| crystal | space group | system | functional | remark | result |
|---|---|---|---|---|---|
| Cs1 Cu1 F3 | P4/mbm, #127 | (100) face, slab thickness = 12.9 Å | PBEsol | doubtful | work function φ 5.73 eV |
| Pb3 Se2 Sn3 Te4 | Cm, #8 | - | r²SCAN | - | computed largest Eg near the Fermi energy 0.443 eV; computed occupied-unoccupied gap 0.443 eV |
| Pd1 Sb1 Sr1 | P-6m2, #187 | (11-20) face, slab thickness = 6.8 Å | HISS+SOC | - | N(E) within ~0.2 eV of EF 0.659 states/eV per atom |
| Pb8 Te1 | - | (001)-cut slab, thickness ~10 Å, Sr replacing the outermost Pb atoms | r²SCAN | doubtful | N(E) within ~0.2 eV of EF 0.674 states/eV per atom |
| Ta2 W5 | R-3m, #166 | - | LDA | - | N(E) within ~0.2 eV of EF 0.383 states/eV per atom |
| As1 S2 Sc4 Si1 | P2/m, #10 | neutral silicon vacancy defect, 32-atom simulation cell | HSE06 | - | N(E) within ~0.4 eV of EF 0.268 states/eV per atom |
| Bi8 Ca4 Ni3 | P-4m2, #115 | neutral nickel vacancy defect (site 3 of 3), 30-atom simulation cell | HSE06 | - | N(E) within ~0.4 eV of EF 0.480 states/eV per atom |
| Cu1 Li14 Mn1 O9 | P3, #143 | - | PET-OMat-S (machine-learned potential) | - | transverse elastic wave velocity in the polycrystal 3.922 km s⁻¹; Debye temperature from elastic constants 616.0 K |
| K2Ag2ZrS4 | C2 | neutral Zr vacancy, 36-atom cell | revPBE0 | - | computed largest Eg near the Fermi energy 2.116 eV; largest on-site spin moment 0.413 Bohr magnetons |
| Ba3 Ca1 Se2 Te2 | Cmmm, #65 | - | HSE06 | - | heat of formation -2.05 eV per atom |
| RbNaO | P4/nmm | (100) surface, 8.1 Å film | WC | doubtful: it includes the strain energy of another functional's geometry | specific surface energy 0.26 J/m^2 |
| Ir1 Nb3 | Pm-3n, #223 | rhodium substituting for niobium, substituted fraction x = 1/24 | rev-vdW-DF2 | - | N(E) within ~0.4 eV of EF 0.788 states/eV per atom |
| Ge4 Hf1 N8 Si1 | R3m, #160 | neutral germanium vacancy defect (6-fold site), 28-atom simulation cell | r²SCAN | - | total spin magnetic moment of the cell 1.922 Bohr magnetons; largest on-site spin moment 0.555 Bohr magnetons |
| Al2 Fe1 Li1 O6 | C2/m, #12 | - | PBEsol | not the ground state | largest on-site spin moment 2.323 Bohr magnetons |
| As1 B2 In2 Sb3 | Cm, #8 | - | rev-vdW-DF2 | - | computed band gap 0.00 eV |
| C4 Nb1 Ta2 Ti1 | P4mm, #99 | molybdenum substituting for tantalum (site 1 of 2), substituted fraction x = 1/8 | optPBE-vdW | - | N(E) within ~0.4 eV of EF 0.339 states/eV per atom |
| SrNi4Sn2 | - | (101) film, about 8 Å thick, with Pt for the outermost Ni | PBEsol | - | work function φ 3.96 eV |
| Br2 F4 Rb2 Se1 | I4/mmm, #139 | barium substituting for rubidium, substituted fraction x = 1/8 | r²SCAN | - | a-axis lattice constant 7.134 Å; c 8.964 Å; average distance from the impurity site to the 4 nearest atoms 2.610 Å; per-atom volume change ΔV/V0 -2.384 % |
| Al1 Cu2 Ni1 | I4/mmm, #139 | (100) face, slab thickness = 3.5 Å | HSE06 | - | computed band gap 0.00 eV |
| O6 Os1 Ru1 Sr1 | P312, #149 | - | PBEsol | doubtful | net magnetization 0.00 μ_B/atom |
| P1 Rh1 Ta1 | Pnma, #62 | (010) face, slab thickness = 7.5 Å | rev-vdW-DF2 | - | N(E) within ~0.2 eV of EF 0.700 states/eV per atom |
| Ga1 Hf1 Sb2 Zr5 | Amm2, #38 | - | PET-MAD-S 1.6 (machine-learned potential) | - | heat of formation -0.70 eV per atom |
| Ca1 Cu1 F5 | C2/c, #15 | yttrium substituting for calcium, substituted fraction x = 1/4 | HSE06 | not the ground state | computed largest Eg near the Fermi energy 3.686 eV; computed occupied-unoccupied gap 0.795 eV; total spin magnetic moment of the cell 7 Bohr magnetons; largest on-site spin moment 1.317 Bohr magnetons |
| Cl1 H2 Lu1 O2 | P21/m, #11 | (010) face, slab thickness = 6.9 Å | r²SCAN | - | electron affinity 2.30 eV |
| PdNi2S4 | I41/amd | Zn substituting for Ni, 1 in 8 | HSE06 | doubtful: it includes the strain energy of another functional's geometry | substitution energy 0.60 eV |
| Se1 Ta2 | P4/nmm, #129 | magnesium substituting for tantalum (13-fold site), substituted fraction x = 1/16 | HSE06+D3(BJ) | doubtful: it includes the strain energy of another functional's geometry | substitution energy -0.18 eV |
| Cd1 In1 S1 Sb1 | R3m, #160 | (11-20) face, slab thickness = 4.4 Å | HSE06 | - | computed band gap 2.64 eV |
| Al1 Co1 Fe2 | F-43m, #216 | (110) face, slab thickness = 8.0 Å | PET-OMat-S (machine-learned potential) | - | specific surface energy 2.24 J/m^2 |
| In3GaAl6As6Sb4 | C2 | - | r²SCAN | - | mean atomic volume 27.1 Å³ per atom |
| RhCu | P4/nmm | - | HSE06 | - | N(E) within ~0.4 eV of EF 0.582 states/eV per atom |
| Zr4Ta2C5 | C2/m | N substituting for C (site 2 of 3), 1 in 15 | r²SCAN | - | a-axis lattice constant 5.699 Å; length of lattice vector b 9.735 Å; c 5.686 Å; average distance from the impurity site to the 6 nearest atoms 2.300 Å; per-atom volume change ΔV/V0 -0.409 % |
| Ge2 S1 Se7 Sn2 | P3m1, #156 | - | r²SCAN0 | - | computed largest Eg near the Fermi energy 1.397 eV; computed occupied-unoccupied gap 1.397 eV |